Si(100)-(2×1) slab fully Cl-capped at the dimers, one Cl per dimer atom, etch step (*Si)SiCl3 + HCl(g) → *SiH + SiCl4(g) (HCl breaking the last Si-Si back bond; once the site has reacted with 2 Cl2), lateral cell area of 1.18 nm² by ωB97M-V//r2SCAN+rVV10 (remark: not checked against measurements; includes the strain of a crowded layer) -> energy of adsorption before the reaction step (negative if bound) -0.20 eV, reaction energy from the separated reactants to the separated products -2.77 eV